Calculated properties

r2SCAN predicts that Ge substituting for As (site 2 of 3) in InAl5N3As3 in Cm (1 in 9) has a substitutional energy of 1.86 eV.
HSE06 gives S_C in V2GaC in P6_3/mmc (sublattice concentration 1/8) (remark: doubtful: it includes the strain energy of another functional's geometry) a substitutional energy of 1.55 eV.
HSE06 gives Sb_Sn in ZrPt6Sn in P4/mmm (sublattice concentration 1/4) a substitutional energy of 0.99 eV.
SOGGA11 predicts that Si substituting for P (site 1 of 5) in GaAl5P5As in Pm (1 in 10) has a substitutional energy of 2.48 eV.
r2SCAN+rVV10 gives Pd substituting for Rh (11-fold site) in ZrRh5Si in P4/mmm (1 in 20) (remark: doubtful: it includes the strain energy of another functional's geometry) a substitutional energy of -0.12 eV.
HSE06 gives O_N in Ti2InN in R3m (sublattice concentration 1/7) a substitutional energy of -0.85 eV.
r2SCAN+rVV10 predicts that Ga_In (next to 2 N and 2 P) in In3NP2 in I-4m2 (sublattice concentration 1/15) has a substitutional energy of -0.27 eV.
HSE06 gives As_Ge in BaRh3Ge2 in Imma (sublattice concentration 1/12) a substitutional energy of -0.32 eV.